DFT results

crystal & space group & case & functional & remark & result \\
\hline
Cu (111), bare & - & reaction Ru(EtCp)2 → C14H17Ru* + H* (by C-H scission; Ru(EtCp)2 = bis(ethylcyclopentadienyl)ruthenium) at a full inhibitor layer of acetylacetone (enol) (bound by Hacac → C5H7O2* + ½ H2; 2.7 per nm²), in-plane cell area 1.48 nm² & rev-vdW-DF2//r2SCAN+rVV10 & not checked against measurements; an unconfirmed saddle; the inhibitors move aside, over an unknown barrier & ETS relative to the separated reactants 1.38 eV; ETS − EIS, with the adsorbed state as initial state (IS) 1.99 eV; inhibitor-induced shift in transition-state energy (inhibited minus uninhibited surface, each at its best site) 1.04 eV \\
GaMe3 adsorbed on amorphous SiO2 with 4.1 OH per nm² & - & coverage 0.69 per nm², intact & CCSD(T)-corrected RPA+rSE//r2SCAN+rVV10 & not checked against measurements; the cluster correction is less sure than usual; one small patch, and a learned potential made the glass; the surface is metastable, as it has a lower form & binding energy to the surface (negative if bound) -0.67 eV \\
amorphous In-Ga-Zn oxide (In:Ga:Zn = 3:1:1) & - & O atom (neighbours Ga at 1.86 Å (which has 4 O), In at 2.09 Å (5 O), In at 2.17 Å (6 O), In at 2.60 Å (6 O)), defect-free, quenched sample 3 & LAK ΔSCF on r2SCAN geometries & not checked against measurements; a learned potential made the glass & O 1s core-level shift (CLS) from the mean O binding energy in the pristine film 0.09 eV \\
tungsten disilicide & I4/mmm & Na solute, chemical potentials bounded by the elemental phases or spontaneous vacancy formation, competing compounds not considered & PBEsol on r2SCAN geometries & not checked against measurements; may not be converged with the cell's size; this route is in doubt & equilibrium Ea for interstitial diffusion from the ground-state site, W-rich 7.58 eV; equilibrium Ea for interstitial diffusion from the ground-state site, Si-rich 7.64 eV \\
rhombohedral indium monoselenide & - & Br atom occupying a Se lattice site, substitutional 3a site bonded to 3 In, mean bond length at the site 2.65 Å, atoms exchanged with the pure elemental phases & HSE06 & not checked against measurements & defect formation energy at mid-gap 0.41 eV; favored charge state for the Fermi level at the gap center 1 e; defect formation energy at the valence band maximum (q = +1) -0.17 eV \\
amorphous Al2O3 with 7.2 OH/nm² & - & bis(ethylbenzene)molybdenum adsorbed on a full inhibitor layer of acetylacetone (enol) (bound by Hacac + OH* → C5H7O2* + H2O; 3.6 per nm²), 1.11 nm² slab cell, gas phase at 10 Pa & transition-state theory on HSE06-D3(BJ)//r2SCAN+rVV10 & not checked against measurements; crowded by its periodic images; one patch of a glass that a learned potential made; the slab has a lower form; with estimated vibrations & log10(equilibrium coverage) of the molecularly adsorbed species at 250 °C, as a fraction of sites and with reactions neglected -6.9 \\
a-InGaZnO4 & - & In atom (with a share of the trapped electrons; neighbours O at 2.11, 2.13, 2.27 and 2.56 Å; nearest metal In at 2.94 Å; 3.6 Å from the defect) at interstitial H (charge -1; as a hydroxyl; nearest metals Zn at 2.2 Å, Ga at 2.2 Å, Ga at 2.6 Å, Zn at 2.8 Å and In at 3.1 Å) & HSE06 on r2SCAN geometries & such values missed their lab check, which had only other elements; a learned potential made the glass; metals trap two of the electrons, and in HSE06 such forms are almost never as stable as charge +1; includes a lasting rearrangement of the glass & ¹¹⁵In C_Q 338 MHz; EFG asymmetry parameter η 0.39 \\
SrHfO3 crystallized in a perovskite lattice & - & coherently strained (110) film, biaxial ε∥ = 0%, P-1 symmetry, referred to pseudocubic axes with b ≥ a & PBEsol & not checked against measurements & unit cell parameter a 4.066 Å; lattice constant b 4.076 Å; unit cell parameter c 4.071 Å; Vf.u. 67.47 Å^3; mean octahedron–anion–octahedron bond angle 156.5 degrees; maximum deviation of the cell angles from 90° 0.2 degrees \\
surface reaction CHC(ads) + O(ads) → C2(ads) + OH(ads) on Mo(321) & - & - & harmonic transition-state theory on rev-vdW-DF2 & this method missed its lab check on barriers & log10 of the forward rate constant in s⁻¹ at 200 °C, per site at unit coverages -2.4; log10 of the forward rate constant in s⁻¹ at 300 °C, per site at unit coverages 0.2; log10 of the forward rate constant in s⁻¹ at 400 °C, per site at unit coverages 2.1; lg(k_rev/s⁻¹) at 300 °C, site-normalised, unit coverages 4.8 \\
MgO & Fm-3m & interstitial H next to interstitial H, charge +1, spin 1/2, about D2h symmetry, nucleus: Mg with 2 H at 1.91 Å and 4 O at 1.95 to 2.07 Å, 2.51 Å from the atom with the most spin, mean of 2 alike & HSE06 & this charge is never the stable one & ²⁵Mg quadrupolar coupling constant CQ 3.60 MHz; EFG asymmetry parameter η 0.68; spin density integrated over the atom's Voronoi cell 0.022 electrons; l = 0 projected spin population in the atom's PAW sphere 0.008 electrons; p-orbital spin population in the atom's PAW sphere 0.009 electrons; atomic d spin population ρd (PAW sphere) 0.005 electrons \\
TiNBr3* decomposition to TiBr3* + N* on the mixed N–Ti termination of TiN(100) & - & - & harmonic transition-state theory on RPBE//rev-vdW-DF2 & the saddle has no imaginary mode on a rigid slab & log10 of the forward rate coefficient in s⁻¹ at 200 °C -14.5; log10 of the forward rate coefficient in s⁻¹ at 300 °C -9.7; log10 of the forward rate coefficient in s⁻¹ at 400 °C -6.4; lg(k_rev/s⁻¹) at 300 °C, site-normalised, unit coverages 11.0 \\
otherwise Cl-passivated Si(001)-(2 × 1) surface & - & reaction Si3H8(g) → SiH(SiH3)2* + H* (dissociative adsorption) at the two atoms of one dimer (bare Si and bare Si), A_cell = 2.36 nm² & transition-state theory on rev-vdW-DF2//r2SCAN+rVV10 & r2SCAN+rVV10 missed its lab check on barriers & log10 of the pseudo-first-order rate constant (s⁻¹) for reaction of a free site with the gas at 1 Torr and 400 °C 4.2; log10 of the pseudo-first-order rate constant (s⁻¹) for reaction of a free site with the gas at 1 Torr and 600 °C 3.5; log10 of the pseudo-first-order rate constant (s⁻¹) for reaction of a free site with the gas at 1 Torr and 800 °C 3.0; log10 of the pseudo-first-order rate constant (s⁻¹) for reaction of a free site with the gas at 1 Torr and 1000 °C 2.7; log10 k for the surface reaction of the adsorbed reactant (k in s⁻¹, 400 °C) 11.2; log10 k for the surface reaction of the adsorbed reactant (k in s⁻¹, 600 °C) 11.6 \\
La3Pt3Bi4 & I-43d & r2SCAN structure & HSE06 & without dispersion, so weakly bound layers or chains may lie too far apart & ρ₀ × λ, isotropic constant electron mean free path 40.1 ×10⁻¹⁶ Ω m² \\
surface reaction SiCl2CH3_ads → CH3_ads + SiCl2_ads on C54 TiSi2(111), Si termination & - & - & optB88-vdW//rev-vdW-DF2 & not checked against measurements & reaction energy with each species adsorbed separately 0.40 eV \\
AlH2(a) → AlH(a) + H(a) on the Ru(0001) facet & - & - & optB88-vdW//rev-vdW-DF2 & the same calculation in rev-vdW-DF2 missed its lab check & ETS − EIS, with the adsorbed reactant as initial state 0.07 eV \\
one Sb atom on a freestanding ML h-BN membrane with a single B-site vacancy (V_B) & - & - & r2SCAN+rVV10 & this method missed its lab check & maximum binding energy over all sites, relative to the free atom (positive = bound) 8.17 eV; energy change on moving one Sb atom from the bulk to its most stable site -5.38 eV; relative energy of the deepest site (zero: adatom on pristine sheet) -8.01 eV \\